Simulation summary

amorphous HfO2 with 6.7 OH/nm², reaction O-H* + Y(MeCp)3 → O-Y(MeCp)2* + MeCpH (Y(MeCp)3 = tris(methylcyclopentadienyl)yttrium), 1.19 nm² cell / optB88-vdW//r²SCAN+rVV10 (remark: not checked against measurements; one patch of a glass that a learned potential made) / reaction energy including product desorption, relative to the separated reactants: -1.89 eV
amorphous SiO2 with 4.1 OH/nm², tris(cyclopentadienyl)lanthanum adsorbed on a full inhibitor layer of (dimethylamino)trimethylsilane (bound by SiMe3(NMe2) + H* → SiC3H9* + C2H7N; 2.8 per nm²), 1.45 nm² cell, gas at 10 Pa / transition-state theory on rev-vdW-DF2//r²SCAN+rVV10 (remark: not checked against measurements; one patch of a glass that a learned potential made; the slab has a lower form; with estimated vibrations) / lg θeq for molecular adsorption at 250 °C, with no reactions considered: -7.4
clean (100) surface of TiN, reaction Mo(CO)6 → Mo(CO)5* + CO* at a full inhibitor layer of hexafluoroacetylacetone (enol) (bound by Hhfac → C5HO2F6* + ½ H2; 2.8 per nm²), less one molecule per cell,, 1.78 nm² cell / optB88-vdW//r²SCAN+rVV10 (remark: not checked against measurements; its electronic state is in doubt) / ETS − E(separated reactants): 0.87 eV / surface reaction barrier starting from the adsorbed state: 1.50 eV / inhibitor-induced shift in transition-state energy (inhibited minus uninhibited surface, each at its best site): 1.69 eV / reaction energy to the adsorbed products, relative to the separated reactants: 0.08 eV
clean (110) surface of molybdenum, (1,3-cyclohexadiene)(p-cymene)ruthenium adsorbed, 1.12 nm² cell / r²SCAN+rVV10 (remark: crowded by its periodic images; the adsorbed molecule has a nearly broken bond) / minimum interatomic distance between Ru of the adsorbed molecule and Mo of the substrate surface: 2.44 Å / minimum interatomic distance between C of the adsorbed molecule and Mo of the substrate surface: 2.17 Å / relative lengthening of the molecule's most elongated Ru-C bond upon adsorption: 66 % / Q_Bader(adsorbate): -1.90 e
clean (0001) surface of ruthenium, tricarbonyl(trimethylenemethane)ruthenium adsorbed on a full inhibitor layer of phenylphosphonic acid (bound by PhPO3H2 → PC6H6O3* + ½ H2; 1.9 per nm²), 1.57 nm² cell / transition-state theory on rev-vdW-DF2//r²SCAN+rVV10 (remark: not checked against measurements; with estimated vibrations) / log10 of the rate coefficient for molecular desorption in s⁻¹ at 150 °C: 12.4
clean (110) surface of tungsten, reaction HfCpCl3 → C5H4Cl3Hf* + H* (by C-H scission; HfCpCl3 = trichloro(cyclopentadienyl)hafnium) at a full inhibitor layer of butanethiol (bound by BuSH → C4H9S* + ½ H2; 6.1 per nm²), 1.48 nm² cell, gas at 10 Pa / transition-state theory on rev-vdW-DF2//r²SCAN+rVV10 (remark: not checked against measurements; from a constrained structure, not a true saddle; the final products' energy is unknown; the inhibitors move aside, over an unknown barrier; with estimated vibrations) / log10 of the site-normalized net reaction rate in s⁻¹ at 150 °C, with competing channels neglected: -62.8 / log10 of the site-normalized net reaction rate in s⁻¹ at 250 °C, with competing channels neglected: -51.2 / log10 of the site-normalized net reaction rate in s⁻¹ at 350 °C, with competing channels neglected: -43.2
Si(100)-(2×1), with one H on each dimer atom, carrying the product of Mo(MeCp)(CO)2(NO) → Mo(MeCp)(CO)(NO)* + CO, reaction MoH(MeCp)(CO)(NO)* + H2 → MoH2(CO)(NO)* + MeCpH, 1.18 nm² cell, gas at 10 Pa / transition-state theory on optB88-vdW//r²SCAN+rVV10 (remark: not checked against measurements; a lower path may exist; other bonds change too) / lg(k_rev/s⁻¹), T = 250 °C: 12.5
clean (111) surface of copper, reaction [C6H6N]* + RuCpEt(CO)2 → Et* + [C6H6N]Ru(C5H5)(CO)2 (RuCpEt(CO)2 = dicarbonyl(cyclopentadienyl)(ethyl)ruthenium) at a full inhibitor layer of aniline (bound by aniline → C6H6N* + ½ H2; 5.4 per nm²), 1.48 nm² cell, gas at 10 Pa / transition-state theory on optB88-vdW//r²SCAN+rVV10 (remark: not checked against measurements; a surface atom is drawn up, over an unknown barrier; an inhibitor lifts off the surface, over an unknown barrier; from a constrained structure, not a true saddle; the final products' energy is unknown; with estimated vibrations) / log10 of the site-normalized net reaction rate in s⁻¹ at 150 °C, with competing channels neglected: -31.4 / log10 of the site-normalized net reaction rate in s⁻¹ at 250 °C, with competing channels neglected: -25.8 / log10 of the site-normalized net reaction rate in s⁻¹ at 350 °C, with competing channels neglected: -21.9